Crystal  Symmetry  System  Functional  Result
Ir₅Co₄  #71  (010)-oriented surface, terminated by Ir (out of Co₂Ir), with 2 Co (out of Co₂Ir), 3 Ir, Co₂Ir, Co₂Ir and 3 Ir beneath  DFT-r2SCAN  vertical relaxation of surface iridium (negative towards the centre of the slab) -0.09 Å
α-molybdenum diboride  #191  (101̄0)-oriented surface, terminated by half a plane of Mo, with B beneath  DFT-r2SCAN  vertical relaxation of surface molybdenum (negative towards the centre of the slab) -0.35 Å
PrRbTe₄  #125  (101)-oriented surface, Te-terminated, with Te and RbPr beneath  r2SCAN+rVV10  vertical relaxation of surface tellurium (negative towards the centre of the slab) -0.24 Å
barium copper sulfide fluoride  #129  (100)-oriented surface, BaCuSF-terminated, with BaCuSF beneath  DFT-r2SCAN  vertical relaxation of surface barium (negative towards the centre of the slab) -0.01 Å; vertical relaxation of surface copper (negative towards the centre of the slab) -0.69 Å; vertical relaxation of surface sulfur (negative towards the centre of the slab) -0.04 Å; vertical relaxation of surface fluorine (negative towards the centre of the slab) 0.33 Å
Li2PtIn  F-43m  (100) surface, ending in half a plane of LiIn over LiPt  DFT-r2SCAN  vertical relaxation of surface lithium (negative towards the centre of the slab) -0.07 Å; vertical relaxation of surface indium (negative towards the centre of the slab) -0.24 Å
Zr₄GeN₂  #63  (001)-oriented surface, terminated by half a plane of ZrGe, with Zr beneath  DFT-r2SCAN  vertical relaxation of surface germanium (negative towards the centre of the slab) -0.13 Å; vertical relaxation of surface zirconium (negative towards the centre of the slab) -0.18 Å
PtCaSi  #62  (101)-oriented surface, terminated by 2 Ca, with Pt beneath  DFT-r2SCAN  vertical relaxation of surface calcium (negative towards the centre of the slab) 0.10 Å
yttrium palladium borocarbide  #139  (001)-oriented surface, terminated by half a plane of Pd, with B beneath  DFT-r2SCAN  vertical relaxation of surface palladium (negative towards the centre of the slab) -0.28 Å
Co₂SrGe₂  #139  (101)-oriented surface, terminated by half a plane of Sr, with Co beneath  DFT-r2SCAN  vertical relaxation of surface strontium (negative towards the centre of the slab) -0.11 Å
Ni₃O₄  #227  (100)-oriented surface, terminated by half a plane of Ni, with Ni₂O₄ beneath  DFT-r2SCAN  vertical relaxation of surface nickel (negative towards the centre of the slab) -1.13 Å
TiAs  P63/mmc  (10-10) surface, ending in As (out of Ti2As) over 2 Ti (out of Ti2As) and 2 As  DFT-r2SCAN  vertical relaxation of surface arsenic (negative towards the centre of the slab) -0.12 Å
CaMnP2O7  P-1  (100) surface, ending in O over O  r2SCAN+U  vertical relaxation of surface oxygen (negative towards the centre of the slab) -0.35 Å
Al₇Ag₂Ca₂Sr  #166  (011̄2)-oriented surface, AgAl₂-terminated, with Ca beneath  DFT-r2SCAN  vertical relaxation of surface silver (negative towards the centre of the slab) -0.12 Å; vertical relaxation of surface aluminum (negative towards the centre of the slab) -0.11 Å
Zr3NbC4  R-3m  (01-12) surface, ending in half a plane of C over half a plane of Zr, half a plane of C and ZrNb  DFT-r2SCAN  vertical relaxation of surface carbon (negative towards the centre of the slab) -0.39 Å
InYTeSe  #160  (112̄0)-oriented surface, InYTeSe-terminated, with InYTeSe beneath  r2SCAN+rVV10  vertical relaxation of surface yttrium (negative towards the centre of the slab) -0.37 Å; vertical relaxation of surface indium (negative towards the centre of the slab) 0.35 Å; vertical relaxation of surface selenium (negative towards the centre of the slab) 0.03 Å; vertical relaxation of surface tellurium (negative towards the centre of the slab) 0.20 Å
ordered Rb₀.₅Na₀.₅Li₃SiO₄  #12  (100)-oriented surface, Rb-terminated, with 2 O beneath  DFT-r2SCAN  vertical relaxation of surface rubidium (negative towards the centre of the slab) -0.16 Å
K2MnS2  Ibam  (010) surface, ending in K over S  r2SCAN+rVV10  vertical relaxation of surface potassium (negative towards the centre of the slab) -0.01 Å
Y₆La₅Ca  #12  (101̄)-oriented surface, Y6La5Ca-terminated, with Y6La5Ca beneath  DFT-r2SCAN  vertical relaxation of surface yttrium (negative towards the centre of the slab) -0.19 Å; vertical relaxation of surface lanthanum (negative towards the centre of the slab) 0.09 Å; vertical relaxation of surface calcium (negative towards the centre of the slab) 0.17 Å
ZnNa₂S₂  #72  (110)-oriented surface, Na-terminated, with S beneath  DFT-r2SCAN  vertical relaxation of surface sodium (negative towards the centre of the slab) -0.51 Å
chromium dichloride  #58  (110)-oriented surface, Cl-terminated, with Cl and 2 Cr beneath  r2SCAN+U  vertical relaxation of surface chlorine (negative towards the centre of the slab) -0.04 Å
VZrO₄  #13  (010)-oriented surface, terminated by 2 O, with Zr beneath  r2SCAN+U  vertical relaxation of surface oxygen (negative towards the centre of the slab) 0.02 Å
Ti4CrSi3  I4/mcm  (211) surface, ending in Ti over 2 Ti  DFT-r2SCAN  vertical relaxation of surface titanium (negative towards the centre of the slab) -0.26 Å
D022 VAl3  I4/mmm  (112) surface, ending in VAl3 over VAl3  DFT-r2SCAN  vertical relaxation of surface vanadium (negative towards the centre of the slab) -0.11 Å
epsilon-Ag3Sn  Pmmn  (100) surface, ending in Ag3Sn over Ag3Sn  DFT-r2SCAN  vertical relaxation of surface silver (negative towards the centre of the slab) 0.01 Å; vertical relaxation of surface tin (negative towards the centre of the slab) 0.15 Å